rhombohedral FrICl₂ in R3̄m, #166, (112̄0) face, slab thickness = 9.5 Å | LAK | computed min. direct gap: 2.807 eV
LiO3 in Imm2, (010) surface, 9.9 Å film | PBEsol | specific surface energy: 0.46 J m-2
Zr<sub>3</sub>S<sub>4</sub>Se<sub>2</sub> in P-3m1, trigonal | HSE06+D3(BJ) | computed maximum bandgap in the neighbourhood of the Fermi energy: 1.308 eV | computed E<sub>LUMO</sub> − E<sub>HOMO</sub>: 1.308 eV
TaV5C4 in C2/m, (100) surface, 12.3 Å film | r2SCAN | specific surface energy: 2.51 J m-2
BaTeSe<sub>2</sub> (001) surface in C2/c, monoclinic, 14.4 Å film | HSE12 | ionization potential (IP): 5.56 eV
tantalum ruthenium germanide TaRu<sub>3</sub>Ge<sub>2</sub>, (101) surface slab, about 11 Å thick (on the ordered crystal's own axes), with Ni for the outermost Ru | PBEsol | computed E<sub>g</sub>: 0.00 eV
CuZnCdInS<sub>4</sub> in I-4, tetragonal | PBEsol | longitudinal sound velocity v<sub>l</sub> (polycrystalline): 4.766 km s⁻¹ | isotropic aggregate V<sub>S</sub>: 2.328 km s⁻¹ | Debye temperature derived from elastic moduli: 281.0 K
K<sub>2</sub>SBrCl<sub>5</sub> in I4mm, tetragonal | PBEsol | average electron effective mass: 0.45 m_e
La<sub>5</sub>As<sub>4</sub>Bi in R-3m, rhombohedral, neutral missing La atom (v<sub>La</sub>) (site 2 of 3), 40-atom cell | r2SCAN+SOC | N(E) within ~0.4 eV of E<sub>F</sub>: 0.281 states/eV per atom
Ca<sub>4</sub>Zn<sub>3</sub>Cu<sub>3</sub>Al<sub>2</sub> intermetallic in Pm, monoclinic | r2SCAN+D4 | computed E<sub>g</sub>: 0.00 eV
Nb5Si3 in Fmmm, Co substituting for Si (site 1 of 3), 1 in 12 | r2SCAN | lattice constant a: 9.307 Å | cell length b: 9.315 Å | lattice constant c: 11.85 Å | avg. dopant–NN distance (10 neighbors): 2.755 Å | relative change in mean atomic volume: -0.271 %
YScGe2 in Pmc21, (010) surface, 5.6 Å film | PBEsol | specific surface energy: 1.57 J m-2